According to PBEsol, Pb4Fe3O8I in P4/mmm (at p = 3 GPa) has a net magnetization of 0.70 Bohr magnetons per atom.